DFT results

[anisotropic Eliashberg theory in r²SCAN] orthorhombic Sr₂Rh₂Ir₃B₄ in Fmmm: Tc (anisotropic Eliashberg, r2SCAN) = 0.1 K
[anisotropic Eliashberg theory in r²SCAN] L12 Pt₃Pb in Pm3̄m: Tc (anisotropic Eliashberg, r2SCAN) = 0.0 K
[anisotropic Eliashberg theory in r²SCAN] NbZnAl2 in I4/mmm: Tc (anisotropic Eliashberg, r2SCAN) = 0.0 K
[anisotropic Eliashberg theory in r²SCAN] cubic La₆YTh in Fm3̄m: Tc (anisotropic Eliashberg, r2SCAN) = 12.6 K